Calculated properties

HSE06 hybrid DFT gives a Ni substitutional on Pt (NiPt) (site 1 of 2) in Pt4Cu3 (I4/mmm) (1-in-20 replacement) a DOS near EF (about ±0.4 eV) of 0.577 states/eV per atom.
HSE06 hybrid DFT gives the (11-20) surface of Sc2InSe (R-3m) (5.4 Å film) a WF of 3.26 eV.
BEEF-vdW gives a (110) film of K2NaZnF6 (about 9 Å thick, with Br for the outermost F) a DOS near EF (about ±0.2 eV) of 0.061 states/eV per atom.
PET-MAD-S 1.6 (machine-learned potential) gives Pb substituting for Al in Ti2IrPtCu2Al2 (P-4m2) (1 in 8) a substitution energy of 2.13 eV.
HISS predicts that ZrTi2VSi8 (Amm2) has a DOS near EF (about ±0.4 eV) of 0.259 states/eV per atom.
DFT-LDA gives MnN2Cl2 (C2/m) (remark: not the ground state) a maximum local spin moment of 4.517 μB.
r2SCAN+D3(BJ) predicts that a 2D sheet of InClBr2 (C2) (layer count 1) has an ionization potential of 7.80 eV.
r2SCAN meta-GGA gives the Ti3Co2Cu (110) surface (P4/mmm) (6.3 Å thin film) (remark: doubtful) a WF of 4.08 eV.
r2SCAN+SOC predicts that Ta3Nb3As2P4 (Imm2) has a DOS near EF (about ±0.4 eV) of 0.188 states/eV per atom.
SevenNet-0 (machine-learned potential) gives Mg substituting for Hf (15-fold site) in Hf5Ge3 (P63/mcm) (1 in 20) a substitution energy of 0.90 eV.
PET-OMAD-S (machine-learned potential) gives a neutral Se-on-Ta antisite defect (SeTa) in Hf2TaS4Se2 (P3m1) (36 atoms per supercell, pure elements as reference) (remark: doubtful: it includes the strain energy of another functional's geometry) a formation enthalpy of 3.21 eV.
DFT (PBEsol) gives a Co substitutional on Ga (CoGa) (site 2 of 2) in monoclinic Ga2Se3 (1-in-12 replacement) a substitution energy of 1.96 eV.
TM gives a W substitutional on Ta (WTa) in HfZrTaSi6 (P2) (1-in-4 replacement) (remark: doubtful: it includes the strain energy of another functional's geometry) a substitution energy of 0.54 eV.
PET-OMat-S (machine-learned potential) gives the (001) surface of Au3Sn2Ge2 (C2/m) (18.7 Å film) a γ_surf of 0.67 J m⁻².
r2SCAN meta-GGA predicts that the AuAg4In (11-20) surface (P3m1) (8.9 Å thin film) has an average nearest-neighbor distance of 2.815 angstrom, a height difference between the highest and lowest nuclei in the film of 8.466 angstrom and a minimum atomic pair distance r_min of 2.772 angstrom.
r2SCAN+SOC gives CuPd15Ag20 (Cm) a DOS near EF (about ±0.4 eV) of 0.352 states/eV per atom.
HSE06 hybrid DFT gives the Ni4Cu3Zn (100) surface (I4/mmm) (4.0 Å thin film) a calculated band-gap energy of 0.00 eV.
DFT (PBEsol) predicts that SrScAu2Zn2 (C2/m) has a lattice constant a of 7.767 angstrom, a b of 4.462 angstrom, a lattice parameter c of 7.249 angstrom, a theoretical density of 8.689 g/cm^3, an average nearest-neighbor distance of 2.776 angstrom and a Sc–neighbour distance averaged over the 12 closest atoms of 2.943 angstrom.
DFT-LDA predicts that Ni2CuAl (I4/mmm) has a DOS near EF (about ±0.2 eV) of 0.312 states/eV per atom and an average Fermi velocity of 7.023 10⁵ m/s.
r2SCAN meta-GGA gives a neutral O vacancy defect (VO) (site 2 of 3) in LiBa5Nb4O15 (R-3m) (supercell size: 25 atoms) a DOS near EF (about ±0.4 eV) of 0.206 states/eV per atom.
DFT (PBEsol) predicts that Ru4FeGa5 (P4/mmm) has a DOS near EF (about ±0.2 eV) of 0.908 states/eV per atom, a degree of spin polarisation around EF of -17.31 % and a maximum local spin moment of 1.251 μB.
MS-PBEl gives the Pd3AuCu (001) surface (C2/c) (4.5 Å thin film) a DOS near EF (about ±0.2 eV) of 1.464 states/eV per atom.
N12 predicts that the BaAuZnGa2 (100) surface (I-4m2) (6.9 Å thin film) (remark: doubtful: it includes the strain energy of another functional's geometry) has a γ_surf of 0.74 J m⁻².
rev-vdW-DF2 gives B2 RuAl a DOS near EF (about ±0.4 eV) of 0.755 states/eV per atom.